Computed values

With r2SCAN on HSE06 geometries, we obtain for carbon on the silicon site adjacent to gallium substituting for silicon (C$_{\mathrm{Si}}$–Ga$_{\mathrm{Si}}$) in 4H-silicon carbide (4H polytype, charge 0, spin 1/2, on the hexagonal site of Si and the quasi-cubic site of Si, about Cs symmetry, nucleus: C with 4 Si at 1.89 Å, 6.3 Å from the atom with the most spin, mean of 2 alike) (remark: in a test radical the isotropic part was over 25% off the all-electron value) an isotropic HFCC for ¹³C of 5.68 MHz and a ¹³C anisotropic hyperfine parameter b (A∥ = a + 2b) of 3.33 MHz.